Computed values

Within r2SCAN+rVV10, cobalt at the coincidence interface joining Mo(110) to a graphene bilayer (energetically preferred site, 1.12 nm² of interface per solute atom, supercell of 16:22 surface unit cells, rotated 6.2°, graphene strain -0.1% and -2.6%) (remark: an idealized interface, with no sites tried inside the graphene) is found to have a closest Co-Mo separation at the solute atom of 2.53 angstrom, a closest Co-C separation at the solute atom of 3.30 angstrom, a Bader charge of the cobalt solute of -0.26 e, a Hirshfeld-projected local moment on the Co impurity atom of 1.82 Bohr magnetons and a cobalt solute atomic volume from Voronoi analysis of 16.4 Å³.